Computed values

Formula & Space group & Theory & σ$_{abs}$/V for a small spherical nanoparticle in water at λ = 400–700 nm [μm²/μm³] & σ$_{abs}$/V for a small spherical nanoparticle in water at λ = 700–1350 nm [μm²/μm³] \\
\hline
Hf$_{3}$Au$_{4}$ & I4/mmm, no. 139 & DFT-r2SCAN & 11 & 5.2 \\
LaNi$_{9}$Si$_{2}$ & I4$_{1}$/amd, no. 141 & DFT-r2SCAN & 17 & 3.5 \\
TaPt9Cu2 & P4/mmm & DFT-r2SCAN & 11 & 3.6 \\
FeRh$_{2}$Zn & Fm-3m, no. 225 & DFT-r2SCAN & 9.7 & 3.5 \\
Ru$_{3}$PtAl$_{4}$ & Pmmm, no. 47 & DFT-r2SCAN & 17 & 11 \\
CaRh$_{4}$In$_{6}$ & I-42m, no. 121 & DFT-r2SCAN & 22 & 5.9 \\
La2Zn7In & P-4m2 & DFT-r2SCAN & 19 & 6.3 \\
YPt2Sn & P63/mmc & DFT-r2SCAN & 21 & 6.0 \\
Ca$_{2}$MgGaN & P4/mmm, no. 123 & DFT-r2SCAN & 20 & 15 \\
Ca$_{2}$La$_{3}$Ru & Immm, no. 71 & DFT-r2SCAN & 25 & 6.5 \\
Ca$_{2}$Ag$_{3}$InGa$_{4}$ & P-4m2, no. 115 & DFT-r2SCAN & 23 & 4.6 \\
ordered Ba$_{0.5}$Sr$_{0.5}$B$_{6}$ & Fm-3m, no. 225 & DFT-r2SCAN & 4.6 & 0.05 \\
YAu$_{7}$Al$_{5}$ & Imm2, no. 44 & DFT-r2SCAN & 15 & 3.4 \\
Ag$_{3}$Au$_{2}$Zn$_{2}$ & Immm, no. 71 & DFT-r2SCAN & 26 & 1.9 \\
Ba$_{3}$Ag$_{2}$In$_{3}$ & C2/m, no. 12 & DFT-r2SCAN & 34 & 6.1 \\
La$_{2}$Pt$_{3}$Ga$_{6}$ & P-62m, no. 189 & DFT-r2SCAN & 21 & 4.7 \\
NbPt$_{5}$Zn$_{4}$ & P4/mmm, no. 123 & DFT-r2SCAN & 18 & 4.2 \\
Sc2BiS & R3m & DFT-r2SCAN & 18 & 5.8 \\
Fe$_{2}$Co$_{3}$Zn & Cmmm, no. 65 & DFT-r2SCAN & 14 & 5.5 \\
HfCu4Zn4 & I4/mmm & DFT-r2SCAN & 16 & 3.8 \\
Pd$_{5}$AuBi$_{4}$ & I4, no. 79 & DFT-r2SCAN & 13 & 3.1 \\
SrAu3Be & P4/nmm & DFT-r2SCAN & 21 & 5.6 \\
LaPt$_{3}$Si$_{2}$ & C2/m, no. 12 & DFT-r2SCAN & 20 & 4.9 \\
Sr5AgIn4 & P4/mmm & DFT-r2SCAN & 32 & 6.5 \\